First-principles data

Q: What does DFT-PBE give for gallium substituting for germanium (Ga_Ge) (4-fold site) in SnGe4SiN8 [C2/m, no. 12] (1 in 8) (remark: doubtful: it includes the strain energy of another functional's geometry)?
A: The ΔE_sub is 0.41 eV.